Simulation summary

[r2SCAN+rVV10] organosilicate glass (SiCOH) with CH3/Si = 2/3 (Si27C18O45H54 model), reaction Si-CH3 + NH3 → Si-NH2 + CH4 of one molecule with one Si-CH3 bond, after reaction at a single typical site (originally: bond length 1.84 Å, attacked Si with 3 O and 1 C neighbors, departing C with 3 H and 1 Si at 109°, 110° and 113° to the bond) (remark: the glass is a bond-switching model): Bader effective charge of the Si being attacked = 3.24 e, net Bader charge on the reacting molecule's N = -1.65 e
[r2SCAN+rVV10] ordinary-density a-SiO2 constructed with a bond-switching algorithm, reaction Si-O + HF → Si-F + H-O of one molecule with one Si-O bond, transition state of the reaction at one 1.64 Å bond chosen for a low-energy saddle point, where the Si under attack has 4 O neighbours and the leaving O has 2 Si, its other bond lying at 129° to this one (remark: the glass is a bond-switching model; the highest of 2 saddles): Bader effective charge of the Si being attacked = 3.27 e, Bader charge on the leaving O atom = -1.57 e, net Bader charge on the reacting molecule's F = -0.79 e, Bader charge on the transferred H atom = 0.69 e
[r2SCAN+rVV10] amorphous Si40C44H60 (SiC:H, [H] = 42 at.%), reaction Si-H + NH3 → Si-NH2 + H2 of one molecule with one Si-H bond, at one 1.5 Å bond picked for a low transition state, with the attacked Si bonded to 1 H and 3 C, and the leaving H to 1 Si, at the transition state (remark: the glass is a bond-switching model; other bonds change too): Bader effective charge of the Si being attacked = 2.79 e, Bader charge on the leaving H atom = -0.68 e, net Bader charge on the reacting molecule's N = -1.44 e, Bader charge on the transferred H atom = 0.48 e
[r2SCAN+rVV10] SiOCN glass (H atomic fraction 11%, model stoichiometry Si40O40N18C10H14), reaction Si-C + H2O → Si-OH + H-C of one molecule with one Si-C bond, at one 1.98 Å bond picked for a low transition state and for a low product, with the attacked Si bonded to 2 O, 1 N and 1 C, and the leaving C to 2 H and 2 Si at angles of 97°, 109° and 140° to the bond, in the product (remark: the glass is a bond-switching model): Bader effective charge of the Si being attacked = 3.23 e, Bader charge on the leaving C atom = -0.80 e, net Bader charge on the reacting molecule's O = -1.47 e, Bader charge on the transferred H atom = 0.04 e
[r2SCAN+rVV10] hydrogenated amorphous SiCN with 39 atomic percent hydrogen (simulated as Si36N22C28H54), reaction Si-C + CH3OH → Si-OCH3 + H-C of one molecule with one Si-C bond, unreacted molecule next to one representative bond, d(Si–C) = 1.9 Å, attacked Si bound to 1 N + 3 C, leaving C to 1 H + 3 Si, angles to the bond at C = 104°, 110°, 121° (remark: the glass is a bond-switching model): Bader effective charge of the Si being attacked = 2.82 e, Bader charge on the leaving C atom = -2.12 e, net Bader charge on the reacting molecule's O = -1.17 e, Bader charge on the transferred H atom = 0.60 e
[r2SCAN+rVV10] hydrogenated amorphous silicon nitride (SiN:H) with 20% H (modelled as Si44N62H26), reaction Si-H + H2 → Si-H + H2 of one molecule with one Si-H bond, at one 1.45 Å bond picked as typical, with the attacked Si bonded to 1 H and 3 N, and the leaving H to 1 Si, with the molecule beside it, before it reacts (remark: the glass is a bond-switching model): Bader effective charge of the Si being attacked = 2.98 e, Bader charge on the leaving H atom = -0.67 e, net Bader charge on the reacting molecule's attacking H = 0.00 e, Bader charge on the transferred H atom = -0.03 e